1. thortveitite-type indium disilicate, Ru-for-In substitution, 1 in 6: HSE theoretical largest eigenvalue gap in the neighborhood of the Fermi level 2.462 eV, theoretical electronic gap between occupied and empty levels 2.462 eV, net spin magnetisation per cell 1 μ_B, maximum site-projected spin moment 0.734 μ_B
2. monoclinic Ga2Sr3As4 in C2/c, monoclinic: GW (G0W0@r2SCAN) theoretical largest eigenvalue gap in the neighborhood of the Fermi level 1.259 eV, theoretical electronic gap between occupied and empty levels 1.259 eV
3. trigonal SbTe in P-3m1, trigonal: B1WC (remark: doubtful) theoretical largest eigenvalue gap in the neighborhood of the Fermi level 0.441 eV, theoretical electronic gap between occupied and empty levels 0.441 eV
4. tetragonal lead(II) oxide in I4/m, tetragonal, neutral Pb interstitial, 24-atom cell: HSE theoretical largest eigenvalue gap in the neighborhood of the Fermi level 1.633 eV, theoretical electronic gap between occupied and empty levels 0.000 eV; vs measured: undoped PbO (litharge (α, tetragonal), P4/nmm): band gap = 1.9 eV
5. monoclinic Ga4CdP4S in Cm, monoclinic, Ti-for-Ga substitution (site 2 of 4), 1 in 12: PBE0 (remark: doubtful) theoretical largest eigenvalue gap in the neighborhood of the Fermi level 1.942 eV, theoretical electronic gap between occupied and empty levels 1.942 eV
6. monoclinic ordered In0.6Ga0.4P0.8As0.2 in Cm, monoclinic: AM05 theoretical largest eigenvalue gap in the neighborhood of the Fermi level 0.617 eV, theoretical electronic gap between occupied and empty levels 0.617 eV
7. monoclinic Zn2HgSeTe2 in Cm, monoclinic, I-for-Te substitution (site 3 of 4), 12.5% I: HSE theoretical largest eigenvalue gap in the neighborhood of the Fermi level 0.388 eV, theoretical electronic gap between occupied and empty levels 0.000 eV
8. monoclinic iodine monochloride in Cm, monoclinic, Br-for-Cl substitution (2-fold site), 1 in 16: HISS theoretical largest eigenvalue gap in the neighborhood of the Fermi level 3.575 eV, theoretical electronic gap between occupied and empty levels 3.575 eV